Simulation summary

With transition-state theory on r²SCAN+rVV10, we obtain for the reaction O-H* + ZrCl4 → O-ZrCl3* + HCl at a full inhibitor layer of (dimethylamino)trimethylsilane (bound by SiMe3(NMe2) + H* → SiC3H9* + C2H7N; 2.5 per nm²), less one molecule per cell, on amorphous HfO2 with 6.7 OH/nm² (1.19 nm² supercell, gas pressure 10 Pa) (remark: not checked against measurements; one patch of a glass that a learned potential made; with estimated vibrations) a log10 of the net rate per site in s⁻¹ at 150 °C, ignoring competing reactions of 2.7, a log10 of the net rate per site in s⁻¹ at 250 °C, ignoring competing reactions of 4.1 and a log10 of the net rate per site in s⁻¹ at 350 °C, ignoring competing reactions of 4.1.
With transition-state theory on optB88-vdW//r²SCAN+rVV10, we obtain for the reaction CCTBA → Co2(CO)5(C6H10)* + CO* (CCTBA = dicobalt hexacarbonyl tert-butylacetylene) at a full inhibitor layer of aniline (bound by aniline → C6H6N* + ½ H2; 1.9 per nm²) on bare Ru(0001) slab (1.57 nm² supercell, gas pressure 10 Pa) (remark: not checked against measurements; from a constrained structure, not a true saddle; other bonds change too; the top may be a constrained point on the way into the layer; with estimated vibrations) a log10 of the net rate per site in s⁻¹ at 150 °C, ignoring competing reactions of 4.1, a log10 of the net rate per site in s⁻¹ at 250 °C, ignoring competing reactions of 4.1 and a log10 of the net rate per site in s⁻¹ at 350 °C, ignoring competing reactions of 3.7.
Calculations on the reaction O-H* + Mo(MeCp)(CO)2(NO) → O-Mo(CO)2(NO)* + MeCpH (Mo(MeCp)(CO)2(NO) = dicarbonyl(methylcyclopentadienyl)(nitrosyl)molybdenum) at a full inhibitor layer of (dimethylamino)trimethylsilane (bound by SiMe3(NMe2) + H* → SiC3H9* + C2H7N; 2.8 per nm²), less one molecule per cell, on amorphous SiO2 with 4.1 OH/nm² (1.45 nm² supercell, gas pressure 10 Pa) with transition-state theory on HSE06-D3(BJ)//r²SCAN+rVV10 (remark: not checked against measurements; from a constrained structure, not a true saddle; includes a rearrangement of the surface; one patch of a glass that a learned potential made; the slab has a lower form; with estimated vibrations) yield a log10 of the net rate per site in s⁻¹ at 150 °C, ignoring competing reactions of -8.5, a log10 of the net rate per site in s⁻¹ at 250 °C, ignoring competing reactions of -7.1 and a log10 of the net rate per site in s⁻¹ at 350 °C, ignoring competing reactions of -6.1.
With transition-state theory on r²SCAN+rVV10, we obtain for the reaction N-H* + RuO4 → N-RuO3(OH)* on β-Si3N4(0001) with 6.0 Cl and 6.0 NH per nm² (1.50 nm² cell, gas at 10 Pa) (remark: this method missed its lab check on sticking probabilities; the product can fall back, so it assumes a further step that takes 1 s; with estimated vibrations) a log10 of the net rate per site in s⁻¹ at 150 °C, ignoring competing reactions of -44.2, a log10 of the net rate per site in s⁻¹ at 250 °C, ignoring competing reactions of -38.1, a log10 of the net rate per site in s⁻¹ at 350 °C, ignoring competing reactions of -33.9 and a log10 of the net rate per site in s⁻¹ at 450 °C, ignoring competing reactions of -30.8.
Calculations on the reaction Ru(tmm)(CO)3 → Ru(tmm)(CO)2* + CO* (Ru(tmm)(CO)3 = tricarbonyl(trimethylenemethane)ruthenium) at a full inhibitor layer of butanoic acid (bound by nPrCOOH → C4H7O2* + ½ H2; 5.6 per nm²) on bare (100) face of TiN (1.78 nm² supercell, gas pressure 10 Pa) with transition-state theory on rev-vdW-DF2//r²SCAN+rVV10 (remark: not checked against measurements; from a constrained structure, not a true saddle; its electronic state is in doubt; the final products' energy is unknown; with estimated vibrations) yield a log10 of the net rate per site in s⁻¹ at 150 °C, ignoring competing reactions of -58.4, a log10 of the net rate per site in s⁻¹ at 250 °C, ignoring competing reactions of -47.7 and a log10 of the net rate per site in s⁻¹ at 350 °C, ignoring competing reactions of -40.4.
Calculations on the reaction HfCp(OMe)3 → Hf(OMe)3* + C5H5* (HfCp(OMe)3 = (cyclopentadienyl)trimethoxohafnium) at a full inhibitor layer of butanethiol (bound by BuSH → C4H9S* + ½ H2; 6.1 per nm²) on bare Cu(111) slab (1.48 nm² supercell, gas pressure 10 Pa) with transition-state theory on r²SCAN+rVV10 (remark: not checked against measurements; a structure isn't fully relaxed; a surface atom is drawn up, over an unknown barrier; from a constrained structure, not a true saddle; its electronic state is in doubt; the final products' energy is unknown; with estimated vibrations) yield a log10 of the net rate per site in s⁻¹ at 150 °C, ignoring competing reactions of -53.3, a log10 of the net rate per site in s⁻¹ at 250 °C, ignoring competing reactions of -43.8 and a log10 of the net rate per site in s⁻¹ at 350 °C, ignoring competing reactions of -37.4.
With transition-state theory on rev-vdW-DF2//r²SCAN+rVV10, we obtain for the reaction Ru(PhEt)(Et-chd) → Ru(PhEt)* + Et-chd (Ru(PhEt)(Et-chd) = (1-ethyl-1,4-cyclohexadiene)(ethylbenzene)ruthenium) on amorphous Al2O3 with 7.2 OH/nm² (1.11 nm² supercell, gas pressure 10 Pa) (remark: this method missed its lab check on sticking probabilities; a lower path may exist; an upper limit; from a constrained structure, not a true saddle; one patch of a glass that a learned potential made; the slab has a lower form; with estimated vibrations) a log10 of the net rate per site in s⁻¹ at 150 °C, ignoring competing reactions of -20.6 and a log10 of the net rate per site in s⁻¹ at 250 °C, ignoring competing reactions of -17.1.
With transition-state theory on optB88-vdW//r²SCAN+rVV10, we obtain for the reaction SiH2I2 → SiH2I* + I* at a full inhibitor layer of butanethiol (bound by BuSH → C4H9S* + ½ H2; 6.1 per nm²), less one molecule per cell, on bare W(110) slab (1.48 nm² supercell, gas pressure 10 Pa) (remark: not checked against measurements; a product has no bond to the surface, and might desorb; from a constrained structure, not a true saddle; other bonds change too; the inhibitors move aside, over an unknown barrier; the reference layer relaxed to a lower form; the top may be a constrained point on the way into the layer; with estimated vibrations) a log10 of the net rate per site in s⁻¹ at 250 °C, ignoring competing reactions of 1.0, a log10 of the net rate per site in s⁻¹ at 400 °C, ignoring competing reactions of 0.5 and a log10 of the net rate per site in s⁻¹ at 550 °C, ignoring competing reactions of -0.1.